Crystal, Case, Theory, Remark, Result
hydroxylated monoclinic ZrO₂(1̄11) with 4.5 bridging OH per nm², "ordered monolayer of the silanetriol C6H8O3Si (O-H* + R-Si(OH)3 → O-Si(OH)2R* + H2O, R = phenyl), 4.51 molecules/nm², 2 per cell", optB88-vdW on rev-vdW-DF2 geometries, this kind of calculation missed its lab check; such changes were mostly too negative; the silanes aren't cross-linked; includes a rearrangement of the surface, "change in work function on coating (the step in the vacuum level, with no band bending) -0.37 eV"
amorphous In-Ga-Zn oxide (In:Ga:Zn = 2:1:3), "O atom (bonded to 2 In and 2 Zn; 3.49 Å from the defect) at an O vacancy holding one H (charge -1; as H on metal; the missing O was bonded to 1 In and 3 Zn; nearest metals In at 1.6 Å, Zn at 2.0 Å, Zn at 2.0 Å, Zn at 2.2 Å and Zn at 3.1 Å)", HSE06 on r2SCAN geometries, "such values missed their lab check; a learned potential made the glass; it may ionize in a larger cell; metals trap two of the electrons, and in HSE06 such forms are almost never as stable as charge +1", quadrupole coupling C_Q of ¹⁷O 4.34 MHz